{"formula": "CrO6Zn3", "sg": "P-1, triclinic", "xc": "AMSET (on r2SCAN's bands)", "μe in the photodiode [cm²/Vs]": 2.4, "hole drift mobility in the photodiode [cm²/Vs]": 2.8}
{"formula": "CrB-type YSi", "sg": "Cmcm", "case": "(010) surface", "xc": "DFT-r2SCAN", "work function φ [eV]": 2.32}